Computed values

When the β-Mo2N(001) surface reaction Mo(NH)F2(ad) + H(ad) → Mo(NH)F(ad) + HF(ad) (Mo/N termination) is calculated with optB88-vdW//rev-vdW-DF2 (remark: this method puts whole depositions too far uphill), the reaction energy with each species adsorbed separately is 1.34 eV. When H/MoSi2(112) (tetragonal, Si termination, N precoverage 9.7 nm⁻²) (surface cell area 1.24 nm²) is calculated with rev-vdW-DF2 (remark: the surface itself rearranges; the layer rearranges into a lower form than its reference; may include a further rebuilding of the surface), the shortest H-Si distance (adsorbate H, surface Si) is 1.49 Å. When a surface Rh atom (bonded to 9 Rh, and to C of the adsorbate; 0.1 Å above the adsorbate-free surface's top heavy atom) beside intact adsorbed pyridine on bare Rh(111) slab (coverage = 1.01/nm2) is calculated with r2SCAN+rVV10, the minimum Rh–Rh bond length is 2.69 Å, the upper end of the Rh–Rh bond-length range is 2.74 Å and the Rh–C(ads) bond length is 2.19 Å. When hexagonal BaCuSb (No. 194) (cell and coordinates from the r²SCAN meta-GGA) is calculated with LAK + Boltzmann transport with a constant relaxation time (remark: the same calculation in r2SCAN missed its lab check on Hall coefficients for a constant mean free path; without dispersion, so weakly bound layers or chains may lie too far apart; its Fermi surface is small, so slight doping could change this greatly; it has a gap, or nearly one, in some functional, so may be no metal; the mean Hall coefficient's sign depends on the scattering that is assumed; so anisotropic that a polycrystal's value can lie far from the mean), the ordinary Hall coefficient R_0 at 295 K in a weak field parallel to a (negative for electron-like carriers) is 390 ×10⁻¹⁰ m³/C, the R_H (ordinary, B → 0, B ∥ c, T = 295 K, negative if electron-like) is 1120 ×10⁻¹⁰ m³/C and the ordinary R_H at 295 K (low-field limit, directional average, negative if electron-like) is 634 ×10⁻¹⁰ m³/C. We ran r2SCAN meta-GGA on silicon-site tantalum in β-Si3N4 (net charge +1 e) (remark: such values missed their lab check) and found that its N 1s binding-energy shift from the defect-free crystal in the initial-state approximation (average of 2 atoms 1.9 Å from the defect center, 3rd highest shift of 3 distinct groups at that distance) is 0.71 eV, its N 1s BE shift vs. defect-free bulk in the initial-state approximation (single atom 1.9 Å from the defect centre, 2nd highest in value of 3 environments at this distance) is 0.80 eV, its initial-state N 1s ΔBE referenced to the defect-free host (1 atom, distance to defect center 1.9 Å, algebraic maximum over 3 nonequivalent sites at that distance) is 1.08 eV, its initial-state shift in N 1s core-electron binding energy (ΔCEBE) from its perfect-crystal value, for a single atom 2.9 Å from the defect center is 1.02 eV, its initial-state shift in N 1s core-electron binding energy (ΔCEBE) from its perfect-crystal value, for a single atom 3.2 Å from the defect center is 0.77 eV and its initial-state shift in N 1s core-electron binding energy (ΔCEBE) from its perfect-crystal value, for a single atom 3.4 Å from the defect center is 0.61 eV. We ran ωB97M-V//ωB97X-D3(BJ) on the formation of the SiH3CH⁺/H⁻ ion pair (cation rearranged) in electron collisions with free CH2SiH3 molecules (parent molecule: silylmethyl radical) (remark: not checked against measurements) and found that its thermochemical onset at 0 K is 10.22 eV. When crystalline Si3Ge (P-4m2) with 2.5×10²⁰ cm⁻³ of In impurities at 0.694% Si-site occupancy (ordered alloy, periodic array of neutral dopants, site beside 2 Si and 2 Ge, at the undoped r2SCAN lattice, site symmetry mm2, no spin-orbit coupling) is calculated with TASK on r2SCAN geometries (remark: not checked against measurements; another form is close in energy, and other methods may prefer it), the valence band edge shift due to doping (lowest split component) is -0.232 eV, the Bloch spectral weight of the lowest level of the split VBM is 10 %, the doping shift ΔE_v of the second-lowest-energy component of the split VB edge is 0.103 eV and the Bloch spectral weight of the second level of the split VBM in order of increasing energy is 81 %. We ran ωB97X-D3(BJ) on gaseous GeH2MeCl⁻ (doublet, anion of: chloro(methyl)germane) (remark: the ion is at best metastable) and found that its lowest Hirshfeld spin on a single terminal H at the Ge centre is 0.03, its maximum Hirshfeld spin population (α − β) of one monoatomic hydrogen ligand on the central germanium is 0.12, its net Hirshfeld spin population (α − β) on Me is 0.05 and its unpaired spin population on chlorine from Hirshfeld analysis is 0.19. We ran rev-vdW-DF2//r2SCAN+rVV10 on dimethylbis(methylcyclopentadienyl)hafnium adsorbed on a full inhibitor layer of (dimethylamino)trimethylsilane (bound by SiMe3(NMe2) + H* → SiC3H9* + C2H7N; 2.5 per nm²) on amorphous HfO2 with 6.7 OH per nm² (1.19 nm² cell) (remark: not checked against measurements; one patch of a glass that a learned potential made) and found that its energy change on adsorption of the intact molecule (negative if bound) is -0.66 eV. When oxygen-site nitrogen in rhombohedral ZnInGaO4 (No. 160) (ordered model, O site coordinated by 3 Ga and 1 Zn, charge state -1) is calculated with r2SCAN meta-GGA, the distance between N and its 3 nearest Ga neighbours is 1.88 Å, the stretching force constant between nitrogen and each of its 3 nearest gallium atoms is 12.8 eV/Å², the nearest-neighbor N–Zn distance is 2.25 Å and the bond-stretching force constant k between N and its nearest Zn neighbor is 0.4 eV/Å². We ran PBEsol on rescaled r2SCAN geometries on a free-standing 0.56 nm diameter [111] nanowire of RuSi (Pm-3m) (10 atoms per repeat, as Ru5Si5) (remark: not checked against measurements) and found that its energy ΔE above the bulk crystalline phase (T = 0 K) is 1.456 eV atom⁻¹ and its (E − E_bulk)/A at 0 K (A the nominal surface area) is 2.64 J m⁻². When the reaction IrO(EtCp)* → Ir(EtCp)* + O* on Ir(111) is calculated with r2SCAN+rVV10//rev-vdW-DF2 (remark: this method puts whole depositions too far uphill), the reaction energy with each species adsorbed separately is -0.34 eV. We ran r2SCAN+rVV10 on polar orthorhombic (Pca21) HfO2 with Gd on 3.12% of the cation sites and Ta on 3.12% of the cation sites (stress-free, one quasi-random Hf30GdTaO64 cell, uniform polarization reversal with the polar and spacer layers swapping roles) (remark: not checked against measurements) and found that its ΔE between final and initial polarization states, E_final − E_initial, with dopants kept on their original sites is 0.2 meV per formula unit and its P_sp (half the switching charge along c) is 53.8 μC/cm². When gaseous SiMe3(iBu) (name: isobutyltrimethylsilane) is calculated with ωB97M-V//ωB97X-D3(BJ), the C 2p contribution to the hole orbital after ionisation without geometry relaxation is 71 %, the Si 3p contribution to the hole orbital after ionisation without geometry relaxation is 14 %, the H 1s contribution to the hole orbital after ionisation without geometry relaxation is 11 % and the root-mean-square (RMS) radius of the orbital from which the electron is removed in vertical ionization is 2.1 Å. When H on N's site in BN (F-43m) is calculated with r2SCAN meta-GGA, the Q_Bader(H), q = +2 is -0.45 e, the Q_Bader(H), q = +1 is -0.62 e, the Q_Bader(H), q = 0 is -0.71 e and the Q_Bader(H), q = -2 is 0.46 e. When a short-circuited capacitor of tetragonal P4mm BaTiO3(001) with Rh-terminated RhAl(001) electrodes (monodomain ferroelectric of 17 cation planes with TiO2 terminations, CsCl-type RhAl epitaxially strained to it, atomically sharp interfaces) is calculated with r2SCAN+rVV10 (remark: not checked against measurements; the electrode is strained by up to 5.7%; carriers spilled into the film in r2SCAN+rVV10, so barriers and fields reflect a pinned band edge, not the interface), the normal component of the zero-field polarisation for the structure at the film's mid-thickness is 27.5 μC/cm² and the mid-film electric displacement is 26.7 μC/cm².